Computed values

orthorhombic Pd6HfMg5 (space group Immm) by r2SCAN → electric field gradient (EFG) V_zz at hafnium nuclei -3.24 ×10²¹ V/m², EFG asymmetry (Hf) 0.81, Hf quadrupolar coupling constant C_Q (absolute value) 264 MHz, max. NQR freq. (Hf) 52.7 MHz
NbW4Ir5 (space group P4/mmm) by r2SCAN → average interband dielectric loss factor ε″ over the 800–2500 nm band 21
AgSbTe (space group C2/m) by r2SCAN+rVV10 → intensity reflection coefficient at 450 nm 53 %, intensity reflection coefficient at 550 nm 51 %, intensity reflection coefficient at 633 nm 49 %, intensity reflection coefficient at 650 nm 48 %
Mg6PdAu2 (space group P-3m1) by r2SCAN → unscreened Drude plasma frequency ħω_p 6.89 eV, minimum unscreened ħω_p over polarizations 6.38 eV, lowest plasmon energy 10.24 eV, plasmonic quality factor −ε_1/ε_2 at 633 nm 0.93, absorptance averaged over the solar spectrum in the opaque limit 22 %, daylight transmittance of a 10 nm film 22 %